Computed values

Q: What does r²SCAN+rVV10 give for rhombohedral KSmSe$_2$ in R-3m, no. 166 (remark: 4f moments left out)?
A: The net spin moment is 0.00 Bohr magnetons per atom.

Task: estimate the DFT (r2SCAN) result for hexagonal MoCrCoP$_3$ in P6$_3$mc, no. 186.
Answer: net spin moment 0.00 Bohr magnetons per atom

Task: estimate the DFT (r2SCAN) result for orthorhombic BaY$_2$MgO$_5$ in Immm, no. 71.
Answer: net spin moment 0.00 Bohr magnetons per atom

Task: estimate the DFT-PBE result for tetragonal LaNbN$_2$S in P4mm, no. 99.
Answer: net spin moment 0.00 Bohr magnetons per atom

Task: estimate the optB86b-vdW result for monoclinic ordered GeAs$_{0.75}$P$_{1.25}$ in Cm, no. 8.
Answer: net spin moment 0.00 Bohr magnetons per atom

Task: estimate the DFT (r2SCAN) result for NaAlSi2S6 in Cc.
Answer: net spin moment 0.00 Bohr magnetons per atom

Task: estimate the r²SCAN+D4 result for orthorhombic YSeCl in Pnma, no. 62.
Answer: net spin moment 0.00 Bohr magnetons per atom

Task: estimate the r²SCAN+rVV10 result for rhombohedral Ga$_2$S$_3$ (gallium(III) sulfide) in R3m, no. 160.
Answer: net spin moment 0.00 Bohr magnetons per atom